{"compound": "InCs6Sb3", "space_group": "P21/m", "method": "r2SCAN+rVV10", "cell volume per atom [A^3/atom]": 45.1}
{"compound": "Zr3N4", "space_group": "C2/m", "method": "diffusion Monte Carlo on cohesion (with LDA's fixed nodes)", "diffusion Monte Carlo cohesive energy [eV per atom]": 7.09}
{"compound": "MgSiP2", "space_group": "Pna21", "method": "r2SCAN", "magnetic moment [μB/atom]": 0.00}
{"compound": "GaMnPo2", "space_group": "P21/m", "method": "r2SCAN", "cell volume per atom [A^3/atom]": 34.0}
{"compound": "CuRu", "space_group": "P2/m", "method": "r2SCAN", "magnetic moment [μB/atom]": 0.00}
{"compound": "ZnCaS2", "space_group": "Cmc21", "method": "r2SCAN", "magnetic moment [μB/atom]": 0.00}
{"compound": "(100)-oriented As2O3 surface", "space_group": "Pna21", "method": "r2SCAN+rVV10", "specific surface energy [J/m²]": 0.13}
{"compound": "WAlO5", "space_group": "Pc", "method": "r2SCAN+rVV10", "cell volume per atom [A^3/atom]": 11.2}
{"compound": "BiAu2AgO", "space_group": "P-1", "method": "r2SCAN+rVV10", "ΔHf [eV per atom]": -0.44}
{"compound": "NaAlC2O6", "space_group": "R-3", "system": "compare: mixture", "method": "LDA", "volume V calculated within the local density approximation (LDA) [A^3/atom]": 9.26, "LDA formation energy [eV per atom]": -2.246}
{"compound": "RuIn2O6", "space_group": "P321", "method": "r2SCAN", "cell volume per atom [A^3/atom]": 12.1}
{"compound": "Sb2SiS6", "space_group": "C2/c", "method": "r2SCAN", "cell volume per atom [A^3/atom]": 26.9}
{"compound": "WAs2", "space_group": "Cmc21", "system": "no spin", "method": "r2SCAN+rVV10", "ΔHf [eV per atom]": -0.04}
{"compound": "Co3RhBi4", "space_group": "P-3m1", "method": "r2SCAN+rVV10", "ρ [g/cm³]": 11.55, "formation energy with respect to competing phases [meV/atom]": 227, "cohesive energy [eV per atom]": 3.73, "DOS at the Fermi level [per eV per atom]": 0.54}
{"compound": "Mo2SrO4", "space_group": "P21/m", "method": "r2SCAN", "ΔHf [eV per atom]": -2.32}
{"compound": "zinc-blende GeC", "space_group": "F-43m", "method": "r2SCAN", "ρ [g/cm³]": 5.90, "cohesive energy [eV per atom]": 5.38}